DFT results

Crystal & System & Theory & Remark & O 1s BE shift (initial state only) vs. mean O BE of the defect-free film [eV] & Initial-state contribution to the O 1s binding energy shift, referenced to the same atom with no defect present [eV] \\
\hline
low-density amorphous InGaZnO$_4$ (5.24 g/cm³) & O atom (bonded to 2 Ga and 1 Zn; 2.88 Å from the defect) at interstitial H (charge +1; as a hydroxyl; nearest metals Ga at 2.5 Å, Ga at 2.6 Å, Zn at 2.6 Å, In at 2.7 Å and Ga at 2.9 Å) & r2SCAN & not checked against measurements; a learned potential made the glass; without the cell's charged background, about 0.2 eV higher per unit of positive charge; with the core hole its sign may differ & 0.36 & 0.34 \\